Calculated properties

bare (0001) surface of α-Al₂O₃, ordered monolayer of the sulfonic acid C18H38O3S (R-SO3H → RSO3* + H*, R = octadecyl, H* on a surface anion), 5.11 × 10¹⁴ molecules/cm², 1 per cell; optB88-vdW on rev-vdW-DF2 geometries (remark: this kind of calculation missed its lab check; such changes were mostly too negative); vacuum level shift ΔE_vac on coating, excluding band bending -2.04 eV
Si0.5Ge0.5(100)-(2×1), with one H on each dimer atom, etch step (*Si)SiF3 + HF(g) → *SiH + SiF4(g) (HF breaking the last Si-Si back bond; once the site has reacted with 2 HF), at the Si that starts bonded to F at 1.58, F at 1.59, F at 1.59 and Si at 2.33 Å, whose 2.33 Å bond breaks, 1.22 nm² cell; rev-vdW-DF2//r2SCAN+rVV10 (remark: not checked against measurements; one random arrangement of the alloy); reactant adsorption energy (negative if bound) -0.23 eV
GaN (wurtzite), Gd content 25% of cation sites, fully relaxed Ga₃₆Gd₁₂N₄₈ supercell, one special quasi-random structure; HSE (remark: not checked against measurements); thickness-mode electromechanical coupling coefficient kt² 6.1 %
amorphous multicomponent oxide with In, Ga and Zn cations in a mole ratio of 1:3:6, O vacancy (charge +1; the missing O was bonded to 1 Ga and 3 Zn; nearest metals Zn at 1.8 Å, Ga at 1.8 Å, Zn at 2.4 Å, Zn at 2.7 Å and Zn at 3.3 Å); HSE (remark: not checked against measurements; a learned potential made the glass); energy with respect to the mean of the two adjacent charge states (positive means this state is never stable) 1.39 eV
HF on Mo(111); rev-vdW-DF2 (remark: this method missed its lab check); energy of adsorption (negative = exothermic) -0.53 eV
Sn-doped orthorhombic Pbcn HfO₂ with 3.12% of cation sites doped, fully relaxed Hf₃₁SnO₆₄ supercell, one special quasi-random structure; r2SCAN+rVV10; effective coordination number (ECN) of Sn 5.9; average bond length l_av of Sn 2.066 Å; effective coordination number (ECN) of Hf 5.9; average bond length l_av of Hf 2.081 Å; effective coordination number (ECN) of O 2.9; average bond length l_av of O 2.081 Å
bare NiSi (010) substrate (Pnma axes, b < a, c), Al atom (in C4H10Al; bonded to 2 C, and to 2 Ni of the surface) of reacted AlEt3 (split into C4H10Al (on Ni) and C2H5 (on Si)), adsorbed at an areal density of 0.89/nm²; r2SCAN ΔSCF on r2SCAN+rVV10 geometries (remark: its lab check passed, but had no case like this; the thin slab distorts; the surface is metastable, as it has a lower form; its calibration, in a metal, may not carry over; other products may be lower); binding energy E_b of the aluminum 2p3/2 level with respect to the Fermi energy after calibration to one experimental line 72.80 eV
bare Ru(0001), surface Ru atom (bonded to H and 9 Ru, and to C and Si of the adsorbate; 0.1 Å above the adsorbate-free surface's top heavy atom; one of 2 alike) beside reacted SiHMe3 (split into C3H9Si (on Ru) and H (on Ru)), coverage 0.99 per nm²; r2SCAN+rVV10 (remark: other products may be lower); Ru–H bond length 2.04 Å; minimum Ru–Ru bond length 2.62 Å; longest Ru–Ru bond 2.74 Å; surface–adsorbate Ru–C bond length 2.50 Å; surface–adsorbate Ru–Si bond length 2.70 Å
gaseous nBu, name: butyl radical; PBE0-D3(BJ)//ωB97X-D3(BJ) (remark: not checked against measurements); vertical IE 8.34 eV; AIE (cation rearranges) 7.04 eV
gas-phase fragmentation of the SnH₃Br⁻ anion to SnH₃⁻ and atomic bromine; ωB97M-V//ωB97X-D3(BJ) (remark: not checked against measurements); dissociation energy at 0 K 2.18 eV
the transition state of the gas-phase reaction Si(CH3)3(NHSi(CH3)3) + Si(NH2)4 → Si(CH3)3(NH2) + Si(CH3)3(NHSi(NH2)3), singlet path; second reactant: a molecular model of an amino group; surface modeled: silicon nitride; ωB97X-D3(BJ); magnitude of the imaginary wavenumber 82 cm⁻¹; total Hirshfeld charge of the reactant 1 fragment 0.15 e
H loss from adsorbed SiH₃N(C(CH₃)(NCH(CH₃)₂))(CH(CH₃)₂) to give SiH₂N(C(CH₃)(NCH(CH₃)₂))(CH(CH₃)₂)* and H* on the Si termination of NiSi₂(111); r2SCAN+rVV10//rev-vdW-DF2 (remark: the same calculation in rev-vdW-DF2 missed its lab check); activation barrier relative to the adsorbed reactant 0.66 eV; transition-state energy relative to the gas-phase reactant -0.02 eV
4H-SiC in P63mc, B on C's site, 4H polytype, charge -1, C3v symmetry, atom: the defect's B, with 4 Si as neighbours; PBEsol at r2SCAN's lattice; highest single-atom vibrational wavenumber with all other atoms frozen 802 cm⁻¹
tetragonal (P42/nmc) HfO₂ doped with P on 12.5% of the cation sites and charge-compensating vacancies on 3.12% of the cation sites, fully relaxed Hf₂₇P₄O₆₄ supercell, one special quasi-random structure; r2SCAN+rVV10 (remark: not checked against measurements; the tetragonal cell is distorted, and is tetragonal only on average); orientationally averaged ε_∞ 4.40
monoclinic (P21/c) ZrO2 with Ca on 3.12% of the cation sites, compensating vacancies on 1.56% of the O sites and uncompensated vacancies on 1.56% of the O sites, stress-free, one quasi-random Zr31CaO62 cell; HSE06 on r2SCAN+rVV10 geometries (remark: not checked against measurements); theoretical energy gap (counting any defect levels) 2.33 eV
SiF2 adsorbed on bare Cu(111), coverage 1.14 per nm², intact; r2SCAN+rVV10 (remark: this method missed its lab check; a lower site may have been missed); adsorption energy, defined as E(adsorbate/surface) − E(surface) − E(free adsorbate) -2.15 eV
zirconium(I) chloride in R-3m; r2SCAN + Boltzmann transport with electron-phonon scattering (remark: this method missed its lab check on Hall coefficients for a constant mean free path; without dispersion, so weakly bound layers or chains may lie too far apart; the lattice has imaginary phonons at 295 K in one or more functionals; so anisotropic that a polycrystal's value can lie far from the mean; numerically unsure, as it hardly conducts in one direction; the functionals disagree on the Hall coefficient's sign); ordinary low-field Hall coefficient R_H for B ∥ a at 295 K (negative for electrons) -51.8 ×10⁻¹⁰ m³/C; R_H (ordinary, B → 0, B ∥ c, T = 295 K, negative if electron-like) 114 ×10⁻¹⁰ m³/C; low-field ordinary Hall constant at 295 K, averaged over field directions (positive if hole-like) 3.36 ×10⁻¹⁰ m³/C
clean tungsten (110) surface, reaction [C3H8N]* + HfCl4 → Cl* + [C3H8N]HfCl3* at a full inhibitor layer of trimethylamine (bound by NMe3 → C3H8N* + ½ H2; 3.4 per nm²), surface cell area 1.48 nm²; r2SCAN+rVV10 (remark: not checked against measurements; a product has no bond to the surface, and might desorb); reaction energy to the adsorbed products, relative to the separated reactants -0.62 eV
acetone adsorbed on amorphous SiO2 with 4.1 Si-CH3 per nm², coverage 0.69 per nm², reacted: C4H9O (with CH3 from the surface, on Si); HSE06-D3//r2SCAN+rVV10 (remark: not checked against measurements; one small patch, and a learned potential made the glass; other products may be lower); reactive adsorption energy E_ads vs. gas-phase adsorbate (more negative = stronger binding) -1.63 eV
gaseous OtBu⁺, singlet, rearranged, cation of: tert-butoxyl radical; ωB97X-D3(BJ); zero-point vibrational energy 3.399 eV
gas-phase dissociative electron attachment e⁻ + GeMeCl3 → GeCl3⁻ + CH3; PBE0-D3(BJ)//ωB97X-D3(BJ) (remark: not checked against measurements); 0 K thermochemical threshold energy -0.49 eV
diamond cubic elemental silicon, Ga–Fe complex (Ga_Si–Feᵢ), charge 0, spin 3/2, about C3v symmetry, nucleus: Ga with 4 Si at 2.33 to 2.44 Å and 1 Fe at 2.49 Å, part of the defect, 2.49 Å from the atom with the most spin; r2SCAN on HSE06 geometries (remark: the isotropic part lacks core polarization; in a test radical the isotropic part was over 25% off the all-electron value); A_iso(⁶⁹Ga) -11.6 MHz; anisotropic part (A∥ − a_iso)/2 of the ⁶⁹Ga hyperfine interaction -4.35 MHz
the gas-phase reaction Bi(OiPr)3 → BiH(OiPr)2 + Me2CO; transition-state theory on r2SCAN-D4//PBE0-D3(BJ) (remark: not checked against measurements); log10 of the high-pressure-limit unimolecular rate constant k∞ in s⁻¹ at 200 °C -0.9; log10 of the high-pressure-limit unimolecular rate constant k∞ in s⁻¹ at 300 °C 1.7; log10 of the high-pressure-limit unimolecular rate constant k∞ in s⁻¹ at 400 °C 3.6
Si-N bond-breaking reaction in wet etching of silicon nitride by aqueous F⁻ (cluster model Si(NH₂)F₂-NHSiH₃), 3 additional explicit H₂O, etchant at 1 mol L⁻¹, associative reaction path; LC-ωPBE-D3(BJ)/SMD//B3LYP-D4 (remark: this method missed its lab check); Int3 adduct free energy vs. free reactants (25 °C) -11.7 kJ mol⁻¹; ΔG (separated reactants → TS4, Si–F bond forms, T = 25 °C) 21.8 kJ mol⁻¹; ΔG of adduct intermediate IM4 with respect to the separate reactants at 25 °C -12.1 kJ mol⁻¹; Gibbs free energy of the fifth intermediate (adduct) relative to the separated reactants at 25 °C 9.6 kJ mol⁻¹; Gibbs energy of the sixth transition state relative to the separated reactants (H transfer, 25 °C) 16.8 kJ/mol; Gibbs energy at 25 °C of the sixth reaction intermediate (adduct) minus that of the separated reactants 17.0 kJ mol⁻¹
amorphous oxide of In and Ga in the atomic ratio 1:2, In atom (neighbours O at 2.09, 2.17, 2.17, 2.19 and 2.26 Å; nearest metal Ga at 3.04 Å; 2.43 Å from the defect) at an O vacancy (charge +1; the missing O was bonded to 2 In and 1 Ga; nearest metals Ga at 1.9 Å, In at 2.1 Å, In at 2.4 Å, Ga at 3.0 Å and Ga at 3.4 Å); r²SCAN (remark: a learned potential made the glass; this form is never the stable one in HSE06); spin-up minus spin-down s-electron count in the atomic PAW sphere 0.002 electrons; n_p↑ − n_p↓ within the atomic PAW sphere 0.000 electrons; d-projected spin population within the atomic PAW sphere 0.000 electrons
scandium trialuminide in Pm-3m, Mn replacing Al at an intrinsic superlattice stacking fault with (111) fault plane, R = 1/3[-1-12]; r²SCAN (remark: not checked against measurements); E_seg at the site nearest the fault plane, negative for binding -0.165 eV; Δγ per 1% of sites (dilute random solution estimate) -9.4 mJ/m²
single Mo-for-W substitution 5.1 Å under the terminating Si plane of tetragonal WSi₂(112); rev-vdW-DF2 (remark: this method missed its lab check on pure metals); E_sub (Mo replacing W, solid Mo and W as references) -0.47 eV
D019 MoRh₃, J ∥ [11-20] on (0001), single crystal, Fuchs-Sondheimer-type diffuse surfaces with p = 0; r2SCAN + a Boltzmann size-effect model (remark: not checked against measurements; its bulk resistivity comes from a calculation that missed its lab check); thin-film resistivity at 295 K and 5 nm thickness 27.7 μΩ-cm; thin-film resistivity at 295 K and 10 nm thickness 23.9 μΩ-cm; thin-film resistivity at 295 K and 20 nm thickness 21.8 μΩ-cm
nitrided SiO₂ layer on Si(001), Si dangling bond (backed by three Si, a model of the Pb1 centre) with added H near the interface, in the silicon, 0.6 Å away from interface 2; HISS (remark: one site in one model; a lower structure may be missing; the same calculation in HSE06 missed its lab check); binding energy E_b referenced to an isolated H atom, positive for a bound state, with the defect charge unchanged at 0 3.56 eV; binding energy relative to an isolated H atom with the Fermi level at the Si valence band maximum (positive = bound) 3.56 eV; binding energy relative to an isolated H atom with the Fermi level at Si midgap (positive = bound) 3.56 eV; dissociation energy to release a free H atom with the Fermi level at the CBM of Si (positive if bound) 3.39 eV
amorphous multicomponent oxide with In, Ga and Zn cations in a mole ratio of 2:2:1, O atom (bonded to 1 In and 2 Ga; 3.27 Å from the defect) at interstitial H (charge -1; as H on metal; nearest metals Ga at 1.6 Å, In at 1.9 Å, Ga at 2.7 Å, Zn at 3.1 Å and Ga at 3.2 Å); LAK on r2SCAN geometries (remark: such values missed their lab check; a learned potential made the glass; usually not the lowest form at this charge; the sign means little, as η is near 1); C_Q (e²qQ/h) of ¹⁷O -4.24 MHz
β-trisilicon tetranitride, Ge–H complex (Ge_Si–Hᵢ), q = +1, point group C1; r²SCAN; H–N bond length at the defect 1.073 Å; H...N separation between the hydrogen of the defect and the closest acceptor it points towards 1.628 Å; total magnetic moment (spin contribution) 0 μ_B
Ta(CH₃)_ads → Ta(CH₂)_ads + H_ads on silicon-terminated TaSi₂(10-12); rev-vdW-DF2 (remark: this method puts whole depositions too far uphill); ΔE_rxn (species adsorbed separately) 0.27 eV